First-principles data

Task: estimate the r²SCAN+rVV10 result for a surface Si atom (bonded to H and 2 Si, and to O of the adsorbate; 0.1 Å above the adsorbate-free surface's top heavy atom) beside reacted EtCOOH (inserted into a surface Si-Si bond) on Si(100)-(2×1), with one H on each dimer atom (coverage 0.85 per nm²) (remark: other products may be lower).
Answer: bond distance R(Si–H) 1.49 angstrom, shortest Si-Si bond distance 2.33 angstrom, d_max(Si–Si) 2.37 angstrom and length of the Si-O bond to the adsorbed species 1.66 angstrom

Task: estimate the r²SCAN+rVV10 result for a Si atom (bonded to 2 H and 2 I, and to O of the surface) of intact adsorbed SiH2I2 on Ru(0001) slab with an ordered (2×2) overlayer of O adatoms in threefold hcp positions (¼ monolayer) (coverage 0.99 × 10¹⁴ cm⁻²) (remark: at best metastable, as a reacted form is lower).
Answer: bond distance R(Si–H) 1.48 angstrom, minimum Si–I bond length 2.56 angstrom, largest bonded Si–I distance 2.75 angstrom, distance from adsorbate Si to the bonded surface O atom 1.81 angstrom and height z (z = 0 at the top heavy atom of the adsorbate-free surface) 2.0 angstrom

Q: What does r²SCAN+rVV10 give for a Si atom (bonded to H and 3 Cl) of intact adsorbed SiHCl3 on bare C54-phase TiSi2(001) (coverage 0.64 × 10¹⁴ cm⁻²) (remark: the thin slab distorts; the surface is metastable, as it has a lower form; at best metastable, as a reacted form is lower)?
A: The bond distance R(Si–H) is 1.46 angstrom, the minimum Si–Cl bond length is 2.03 angstrom, the largest bonded Si–Cl distance is 2.07 angstrom and the height z (z = 0 at the top heavy atom of the adsorbate-free surface) is 3.2 angstrom.

Q: What does r²SCAN+rVV10 give for a Si atom (in C4H12NSi; bonded to 2 H and N, and to O of the surface) of the adsorbed product of the step O-H* + SiH2(NHtBu)2 → O-SiH2(NHtBu)* + tBuNH2 on a-SiO2 (4.1 OH/nm²) (coverage 0.69 × 10¹⁴ cm⁻²) (remark: one small patch, and a learned potential made the glass; the surface is metastable, as it has a lower form; the product may have lower forms)?
A: The bond distance R(Si–H) is 1.48 angstrom, the bond distance R(Si–N) is 1.75 angstrom, the distance from adsorbate Si to the bonded surface O atom is 1.64 angstrom and the height z (z = 0 at the top heavy atom of the adsorbate-free surface) is 0.7 angstrom.

Task: estimate the r²SCAN+rVV10 result for a surface Si atom (bonded to H, 4 Ni and Si; 0.1 Å above the adsorbate-free surface's top heavy atom) beside reacted H2S (split into SH (on Si) and H (on Si)) on bare NiSi(010), in the setting Pnma, whose b is the shortest axis (coverage 0.89 per nm²) (remark: the thin slab distorts; the surface is metastable, as it has a lower form; other products may be lower).
Answer: bond distance R(Si–H) 1.50 angstrom, minimum Si–Ni bond length 2.27 angstrom, largest bonded Si–Ni distance 2.45 angstrom and r(Si-Si) 2.48 angstrom

Task: estimate the r²SCAN+rVV10 result for a surface Si atom (bonded to H, 3 Co and 3 Si; 0.1 Å below the adsorbate-free surface's top heavy atom) beside reacted SiH3(NEt2) (split into C4H12NSi (on Co and Si) and H (on Co and Si)) on bare CoSi2(111) slab whose topmost trilayer is Si–Co–Si (coverage 0.91 × 10¹⁴ cm⁻²) (remark: other products may be lower).
Answer: bond distance R(Si–H) 1.71 angstrom, minimum Si–Co bond length 2.19 angstrom, largest bonded Si–Co distance 2.22 angstrom, shortest Si-Si bond distance 2.56 angstrom and d_max(Si–Si) 2.61 angstrom

Q: What does r²SCAN+rVV10 give for a Si atom (bonded to H and 3 N) of intact adsorbed SiH(NMe2)3 on non-crystalline Al2O3 carrying 7.2 fluorine atoms per nm² of surface (coverage 0.90 × 10¹⁴ cm⁻²) (remark: one small patch, and a learned potential made the glass; the surface is metastable, as it has a lower form)?
A: The bond distance R(Si–H) is 1.47 angstrom, the minimum Si–N bond length is 1.71 angstrom, the largest bonded Si–N distance is 1.84 angstrom and the height z (z = 0 at the top heavy atom of the adsorbate-free surface) is 1.0 angstrom.